DFT results

monoclinic HfO2 (P21/c), Mn on Hf's site, net spin 5 μB at charge +2 and 4 μB at charge +1 by DD-r²SCAN + one-dimensional multiphonon theory with HSE06 coupling (remark: the spin is unsure; the host also self-traps holes; from an extrapolated curve; such values missed their lab check badly, and real capture can be far faster) → direct MPE hole capture cross section at 300 K (initial charge +1) 3.5e-17 cm²